First-principles data

ordered InGa₀.₅Al₀.₅O₃ (space group P-6m2) | PBE+D3 | calculated E_g 1.6 eV
Hf₃CN₂ (space group C2/m) | LAK | calculated E_g 0.0 eV
titanium orthosilicate (space group Imm2), at 7.5 gigapascals | GGA-PBE | calculated E_g 3.8 eV
SiGe5N8 (space group Cc), -2.4% biaxial strain in the (001) plane | HSE | calculated E_g 4.7 eV
ordered Na₀.₅Li₀.₅Ta₀.₅Nb₀.₅O₃ (space group R3), (0001) plane strained biaxially by -2.4%, remaining dimensions unchanged | HSE06@PBE | calculated E_g 5.2 eV
ordered Sn₀.₅GeSi₁.₅N₄ (space group C2), +1% equibiaxial strain in (001) | HSE06@PBE | calculated E_g 3.7 eV
B2NSb (space group P-6m2) | SCAN | calculated E_g 0.0 eV
B2 CoAl (space group Pm-3m), at 12 GPa | PW91 | calculated E_g 0.0 eV; vs expt.: CoAl (Pm-3m) at ambient pressure: band gap 0 eV (metallic, no gap)
Li3SbTe4 (space group Pm-3m) | GGA-PBEsol | calculated E_g 0.0 eV
Ga₅N₂P₃ (space group Imm2), at 3 gigapascals | r²SCAN | calculated E_g 0.5 eV
ordered Ni₂Si₀.₅Ge₀.₅ (space group P-6m2), at the lattice parameters of Pd₄SiGe | GGA-PBEsol | calculated E_g 0.0 eV
In₂AlN₃ (space group Cmc2₁), (100) plane strained biaxially by -2.4%, remaining dimensions unchanged | HSE | calculated E_g 2.2 eV
rock-salt magnesium sulfide (space group Fm-3m) | GW (G0W0 from PBE) | calculated E_g 4.2 eV
spinel silicon nitride, +1% equibiaxial strain in (001) | PBE0@PBE | calculated E_g 5.2 eV; vs expt.: unstrained Si3N4 (γ, spinel, Fd-3m): band gap 5.05 eV
Pt₃Ni₅Ge₃Si₅ (space group Pm), +1.5% equibiaxial strain in (001) | GGA-PBEsol | calculated E_g 0.0 eV
Ca₃Au₃SbPAs (space group P-6) | GGA-PBEsol | calculated E_g 0.0 eV
silver chromate (space group Cmcm), at the lattice parameters of Na₂CrO₄ | DFT-LDA | calculated E_g 1.1 eV; vs expt.: unstrained Ag2CrO4 (Pnma): band gap 1.75 eV
SnWO₅ (space group I4mm) | DFT-LDA | calculated E_g 2.0 eV
Ca2TiSiO6 (space group Fm-3m) | GGA-PBE | calculated E_g 2.4 eV
BiSb₃S₆, atomically thin sheet | HSE06@PBE | calculated E_g 1.5 eV
Cu2BiSbS4 (space group P21/m) | PBE+D4 | calculated E_g 0.3 eV
YScGaN₃ (space group P3m1), at the lattice parameters of YScInN₃ | GW (G0W0 from PBE) | calculated E_g 1.7 eV
δ-tungsten mononitride, -0.5% equibiaxial strain in (11-20) | GGA-PBEsol | calculated E_g 0.0 eV
BaPbSn₂O₆ (space group Amm2) | HSE06@PBE | calculated E_g 2.7 eV